Calculated properties

Crystal  Space group  Case  Method  Remark  Result
Sr2ZnTeO6  C2/m  Ag substituting for Zn, 1 in 4  r2SCAN+rVV10  -  total magnetization of the cell 1 μ_B; maximum spin magnetic moment on a single atom 0.489 μ_B
K$_2$SrCr$_2$O$_8$  R-3m, #166  neutral Sr vacancy (VSr), supercell of 52 atoms  GAM  -  total magnetization of the cell 2 μ_B; maximum spin magnetic moment on a single atom 0.151 μ_B
In2Ga4AsSb5  P3m1  Sn substituting for Sb (site 3 of 5), 1 in 15  r2SCAN+D3(BJ)-ATM  doubtful: the moment doesn't fit the electron count, so bands are partly filled on this k-mesh  total magnetization of the cell 0.556 μ_B; maximum spin magnetic moment on a single atom 0.064 μ_B
half-Heusler TiPtGe  -  Mo-for-Ge substitution (MoGe), 25% Mo doping  r2SCAN+D3(BJ)-ATM  doubtful: the moment doesn't fit the electron count, so bands are partly filled on this k-mesh  total magnetization of the cell 1.75 μ_B; maximum spin magnetic moment on a single atom 1.258 μ_B
TiSnPt$_2$S$_8$  P3m1, #156  neutral interstitial Sn (Sn$_\text{i}$), supercell of 36 atoms  rVV10  doubtful: the moment doesn't fit the electron count, so bands are partly filled on this k-mesh  total magnetization of the cell 1.625 μ_B; maximum spin magnetic moment on a single atom 0.403 μ_B
CsC$_2$O$_2$  C2/m, #12  N-for-C substitution (NC), on 1 of 16 sublattice sites  PBEsol  -  total magnetization of the cell 1 μ_B; maximum spin magnetic moment on a single atom 0.180 μ_B
NiAl$_2$O$_4$  Fd-3m, #227  As-for-Al substitution (AsAl), 25% As doping  HISS  -  total magnetization of the cell 4 μ_B; maximum spin magnetic moment on a single atom 1.744 μ_B
Cs2PtCl2Br2  Pmm2  neutral Pt-on-Br antisite, 28-atom cell  LDA  -  total magnetization of the cell 1 μ_B; maximum spin magnetic moment on a single atom 0.588 μ_B
GaI$_2$  C2, #5  neutral I vacancy (VI) (site 2 of 2), supercell of 48 atoms  BEEF-vdW  -  total magnetization of the cell 1.003 μ_B; maximum spin magnetic moment on a single atom 0.261 μ_B
Cu$_2$ZnI$_4$  I-42m, #121  neutral I vacancy (VI), supercell of 35 atoms  HLE17  -  total magnetization of the cell 1 μ_B; maximum spin magnetic moment on a single atom 0.337 μ_B
PbO  I4/m, #87  Cu-for-Pb substitution (CuPb), on 1 of 12 sublattice sites  rVV10  -  total magnetization of the cell 1 μ_B; maximum spin magnetic moment on a single atom 0.520 μ_B
In$_4$Ga$_2$PAs$_5$  P1, #1  Ti-for-In substitution (TiIn) (site 1 of 4), on 1 of 12 sublattice sites  r2SCAN+rVV10  -  total magnetization of the cell 1 μ_B; maximum spin magnetic moment on a single atom 0.837 μ_B
NbCl$_3$I  C2/m, #12  Te-for-Cl substitution (TeCl) (2-fold site), on 1 of 18 sublattice sites  TASK  -  total magnetization of the cell 1 μ_B; maximum spin magnetic moment on a single atom 0.540 μ_B
scheelite-type LuVO4  I41/a  Ta substituting for Lu, 1 in 4  PBEsol+SOC  -  total magnetization of the cell 1.989 μ_B; maximum spin magnetic moment on a single atom 0.795 μ_B; magnitude of the largest atomic orbital magnetic moment 0.014 μ_B
NbAsO$_5$  P4/n, #85  Hf-for-Nb substitution (HfNb), on 1 of 4 sublattice sites  PBEsol  -  total magnetization of the cell 1 μ_B; maximum spin magnetic moment on a single atom 0.467 μ_B
HfPtS2Se2  P-3m1  Sb substituting for Se, 1 in 8  LDA  doubtful: the moment doesn't fit the electron count, so bands are partly filled on this k-mesh  total magnetization of the cell 0.811 μ_B; maximum spin magnetic moment on a single atom 0.299 μ_B
rhombohedral BiFeO$_3$  R3c, #161  Si-for-Fe substitution (SiFe), on 1 of 6 sublattice sites  r2SCAN+rVV10  -  total magnetization of the cell 4 μ_B; maximum spin magnetic moment on a single atom 3.882 μ_B
stannite Cu$_2$ZnSnSe$_4$  -  Cr-for-Cu substitution (CrCu), on 1 of 8 sublattice sites  r2SCAN+rVV10  doubtful: the moment doesn't fit the electron count, so bands are partly filled on this k-mesh  total magnetization of the cell 4.631 μ_B; maximum spin magnetic moment on a single atom 3.829 μ_B
CaMgS$_2$O$_8$  P-3m1, #164  Cu-for-Mg substitution (CuMg), on 1 of 6 sublattice sites  PBEsol+U  -  total magnetization of the cell 1 μ_B; maximum spin magnetic moment on a single atom 0.759 μ_B
TaFePt$_{14}$  P4/mmm, #123  neutral Pt vacancy (VPt) (site 1 of 5), supercell of 32 atoms  HSE06  -  total magnetization of the cell 15.3 μ_B; maximum spin magnetic moment on a single atom 3.850 μ_B
La$_3$Mn$_2$Sb$_3$O$_{14}$  R-3m, #166  Ge-for-Sb substitution (GeSb), on 1 of 6 sublattice sites  r2SCAN  -  total magnetization of the cell 19 μ_B; maximum spin magnetic moment on a single atom 4.224 μ_B
In$_4$Ga$_4$S$_3$Se$_5$  P3m1, #156  neutral Ga vacancy (VGa) (next to 1 In and 3 S), supercell of 48 atoms  HSE06+D3(BJ)  doubtful  total magnetization of the cell 0.500 μ_B; maximum spin magnetic moment on a single atom 0.041 μ_B
4H-ZnS  -  Co-for-Zn substitution (CoZn) (site 2 of 2), on 1 of 16 sublattice sites  PBEsol  -  total magnetization of the cell 3 μ_B; maximum spin magnetic moment on a single atom 2.174 μ_B
CaAl$_2$O$_4$  P2$_1$/m, #11  P-for-O substitution (PO) (site 2 of 4), 12.5% P doping  optB88-vdW  doubtful  total magnetization of the cell 0.141 μ_B; maximum spin magnetic moment on a single atom 0.046 μ_B